Formula & Space group & Case & Theory & Remark & Substitutional energy [eV] \\
\hline
Ag2ZnGeTe4 & I-4 & Si substituting for Ge, 1 in 4 & r²SCAN & - & -0.09 \\
ZrAgPO5 & C2/c, No. 15 & As_P, 1 of 4 replaced & HSE06 & doubtful & 3.92 \\
Ti2PdAl8 & P4/mmm & Mg substituting for Ti, 1 in 8 & HSE06 & doubtful & 1.64 \\
calcium metagermanate wollastonite & P-1, No. 2 & Mn_Ge (site 2 of 3), 1 of 6 replaced & revTPSS & doubtful: it includes the strain energy of another functional's geometry & 1.09 \\
Cu2Ti & P63/mmc, No. 194 & Zn_Cu (site 1 of 2), 1 of 24 replaced & PBEsol & - & -0.29 \\
Sn2Pb3S2Se3 & R3m, No. 160 & Te_S (next to 6 Pb), 1 of 8 replaced & r2SCAN+SOC & - & 0.52 \\
Pt2SSe2Te & Pm & Sb substituting for Te (site 2 of 2), 1 in 4 & PET-OMAD-S (machine-learned potential) & doubtful: it includes the strain energy of another functional's geometry & -0.11 \\
Ni4PdTi & F-43m, No. 216 & Fe_Pd, 1 of 4 replaced & PBEsol & - & 0.82 \\
Sc4ZnC2Bi & P-6m2, No. 187 & Hf_Sc (site 2 of 2), 1 of 16 replaced & HSE06 & doubtful: it includes the strain energy of another functional's geometry & -0.14 \\
NbSn3S8 & P3m1 & Sb substituting for S (site 3 of 8), 1 in 24 & LDA & doubtful: it includes the strain energy of another functional's geometry & 2.24 \\
In2CuAu3 & P4mm, No. 99 & Ga_In (next to 6 Au and 4 Cu), 1 of 8 replaced & r²SCAN & - & 0.09 \\
Sr2SnO4 (distrontium stannate) & P42/ncm, No. 138 & Ba_Sr, 1 of 8 replaced & r²SCAN & - & 0.28 \\
Pd9MnSc2 & P4/mmm, No. 123 & Lu_Sc, 1 of 4 replaced & r²SCAN & - & -0.10 \\
ordered Cd0.5Hg0.5Se0.75Te0.25 & P1, No. 1 & Ag_Hg (next to 2 Se and 2 Te), 1 of 8 replaced & PET-OMat-S (machine-learned potential) & - & 0.36 \\
Y2Si2O7 & P21/m & H substituting for O (site 5 of 5), 1 in 28 & PBEsol & - & 6.52 \\
cubic SrTiO3 & Pm-3m & Er substituting for Sr, 1 in 8 & r²SCAN & doubtful: the cell's symmetry or starting geometry may have kept it from a lower structure & -0.36 \\